PBEsol gives the band of the antisymmetric C-H stretch of CH3 bonded to Si (4 modes per cell) at the reacting site after the step O-H* + SiMe3(OEt) → O-SiMe2(OEt)* + CH4 on Q³ α-cristobalite SiO2(101) surface (4.9 SiOH nm⁻²) (cell area 1.6 nm²) (remark: the product may have lower forms) an average bond length for the stretching mode of 1.104 Å.